TiN (space group Fm-3m), ordered alloy formed by replacing 1 out of every 8 Ti atoms with Co, neutral Ti7CoN8 cell of symmetry Fm-3m / DFT-r2SCAN (remark: good to about 1 Å³) / ΔV per Co atom vs. the undoped host -0.6 Å³